[GGA-PBEsol] Ru2CoCu intermetallic in P-6m2, hexagonal: formation energy = 0.22 eV per atom
[r²SCAN] Rb2Na2ThO4 in C2/m: lattice constant a = 13.11 Å, lattice constant b = 3.766 Å, lattice constant c = 9.223 Å
[r²SCAN] antiperovskite Co3PdN, neutral hydrogen at an interstitial site (H_i), 35-atom simulation cell, with respect to the elemental phases: formation energy = 0.29 eV
[GGA-PBEsol] cerium cobalt boride CeCo3B2 in P6/mmm, hexagonal, neutral cobalt-site vacancy (V_Co), 36-atom simulation cell, with respect to the elemental phases: formation energy = 2.74 eV
[r²SCAN] calcium manganese vanadium oxide Ca2Mn2VO8 in C2, monoclinic: volume = 11.6 Å³ per atom
[GGA-PBEsol] ZnIn2GeN4 in I-42m, tetragonal: calculated smallest direct gap = 0.410 eV
[r²SCAN+rVV10] shandite-type Co3Sn2Se2: density of states within about 0.4 eV of the Fermi level = 0.402 states/eV per atom, spin polarisation near the Fermi level = -36.90 %, largest spin moment on one atom = 1.441 μB
[r²SCAN] Mn2Fe3Al3 intermetallic in Immm, orthorhombic, (0 1 0)-oriented surface, thickness t = 3.9 Å (remark: doubtful: it includes the strain energy of another functional's geometry): surface energy = 1.87 J/m²
[HSE] barium iron rhodium arsenide BaFeRhAs2 in I-4m2, tetragonal, (1 0 0)-oriented surface, thickness t = 4.0 Å (remark: doubtful: it includes the strain energy of another functional's geometry): surface energy = 0.43 J/m²
[GGA-PBEsol] cesium lithium magnesium sulfide CsLiMgS2 in I-4m2, tetragonal: elastic Debye temperature = 272.6 K
[GGA-PBEsol] Ni3Cu2Ga intermetallic in P-3m1, trigonal, (10-10)-oriented surface, thickness t = 10.3 Å: surface energy = 2.19 J/m²
[DFT-LDA] ordered In0.8Al0.2P0.2As0.8 (1 0 0) surface in I-4m2, tetragonal, thickness t = 8.4 Å (remark: doubtful: it includes the strain energy of another functional's geometry): surface energy = 0.70 J/m²
[GGA-PBEsol] ordered In0.25Al0.75P0.25As0.75 in P3m1, trigonal, neutral antisite aluminum on the indium sublattice (Al_In), 32-atom host supercell: calculated widest gap near the Fermi level = 1.209 eV, calculated gap between filled and empty levels = 1.209 eV
[r²SCAN] ordered In0.25Al0.75As0.125Sb0.875 in P3m1, trigonal, cadmium substituting for indium (Cd_In) (next to 3 As and 1 Sb), substituted fraction x = 1/6: lattice constant a = 4.370 Å, lattice constant c = 28.96 Å, mean distance from the doped site to its 4 nearest neighbours = 2.710 Å, change in volume per atom = -0.167 %
[HSEsol+SOC] PbO2 in Pnma, (100) surface, 12.2 Å film: ionization potential = 7.88 eV
[HSE] Mg9AgIn2 intermetallic in P4/mmm, tetragonal, neutral silver-site vacancy (V_Ag), 48-atom host supercell: density of states within about 0.4 eV of the Fermi level = 0.363 states/eV per atom
[DFT-LDA] ordered PtS0.75Se0.75Te0.5 in Cm, monoclinic, two-dimensional (2D) nanosheet, N = 2 layers: density of states within about 0.2 eV of the Fermi level = 0.223 states/eV per atom
[GGA-PBEsol] Ru7Ge2Si5 in P4/mmm, tetragonal: density of states within about 0.4 eV of the Fermi level = 0.179 states/eV per atom
[HISS+SOC] Pb2CdSeTe2 (0 1 0) surface in Imm2, orthorhombic, thickness t = 6.2 Å: calculated smallest direct gap = 1.111 eV
[GGA-PBEsol] thallium zinc fluoride Tl2ZnF4 in I4/mmm, tetragonal, (1 0 0)-oriented surface, thickness t = 4.1 Å: electron affinity = 2.40 eV
[optPBE-vdW] ScAg8Zn2 in C2/m, (110) surface, 11.9 Å film (remark: doubtful: it includes the strain energy of another functional's geometry): surface energy = 1.14 J/m²
[GGA-PBEsol] cesium iridium sulfide CsIrS2 in P63/mmc, hexagonal, neutral copper at an interstitial site (Cu_i), 32-atom simulation cell, with respect to the elemental phases (remark: doubtful): formation energy = 3.15 eV
[r²SCAN+rVV10] lanthanum fluorosulfide in P-6m2, hexagonal, chlorine substituting for fluorine (Cl_F), substituted fraction x = 1/18: substitution energy = 4.00 eV
[PET-OMat-S (machine-learned potential)] PdNi6 intermetallic in I4/mmm, tetragonal, cobalt substituting for nickel (Co_Ni) (site 2 of 3), substituted fraction x = 1/30: substitution energy = -0.07 eV
[GGA-PBEsol] strontium tin sulfide Sr2SnS3 in C2/c, monoclinic, (1 1 0)-oriented surface, thickness t = 10.8 Å: calculated smallest direct gap = 2.070 eV
[DFT-LDA] ScSiSe3 in R-3, sheet, 4 layers: ionization potential = 6.29 eV
[r²SCAN+D3(BJ)-ATM] strontium orthostannate in Cmce, orthorhombic, tantalum substituting for tin (Ta_Sn), substituted fraction x = 1/4 (remark: doubtful: it includes the strain energy of another functional's geometry): substitution energy = -2.46 eV
[HSEsol] AgHgSI (0 1 0) surface in P212121, orthorhombic, thickness t = 7.6 Å: calculated band gap = 2.81 eV
[HSE] zirconium chromium nitride Zr3Cr2N5 in C2/m, monoclinic: density of states within about 0.2 eV of the Fermi level = 0.259 states/eV per atom, spin polarisation near the Fermi level = -0.30 %, largest spin moment on one atom = 2.409 μB
[HSE] manganese titanium selenide Mn2TiSe4 in Cm, monoclinic, (0 1 0)-oriented surface, thickness t = 7.0 Å (remark: doubtful: it includes the strain energy of another functional's geometry): surface energy = 0.24 J/m²
[DFT-LDA] potassium tetrachloroferrate(III) in P21/c, monoclinic: net magnetic moment = 0.83 μB per atom
[HSE] hafnium diselenide, tellurium substituting for selenium (Te_Se) in a sheet, substituted fraction x = 1/32: electron affinity = 4.77 eV